Simulation summary

## MoOCl4 on H-precovered Mo(321) (10.8 H/nm²), 1.11 nm² cell
r²SCAN+rVV10//rev-vdW-DF2 results
remark: the same calculation in rev-vdW-DF2 missed its lab check on clean surfaces; it may split as it lands
adsorption energy ΔE_ads (exothermic negative): -5.81 eV
change in adsorption energy relative to the clean surface (positive = weaker binding): 1.79 eV